Simulation summary

2H-MoTe2 [No. 194], vanadium on the molybdenum site, 1 in 8 by LDA (remark: doubtful: the moment doesn't fit the electron count, so bands are partly filled on this k-mesh) -> total magnetic moment per cell 0.653 μ_B, largest local spin magnetic moment μ_spin 0.395 μ_B
VNbO4 [No. 15], nickel on the vanadium site, 1 in 4 by r²SCAN -> total magnetic moment per cell 7 μ_B, largest local spin magnetic moment μ_spin 1.647 μ_B